DFT results

crystal	symmetry	system	functional	remark	result
TlCuSe	P4/nmm	2D form, 1 ML	r2SCAN+rVV10	-	ionization energy 3.31 eV
W₂Mo₂GeSi₇	P4mm	neutral Va_Ge, 48 atoms per supercell, pure elements as reference	SOGGA	doubtful: it includes the strain energy of another functional's geometry	defect formation energy 2.56 eV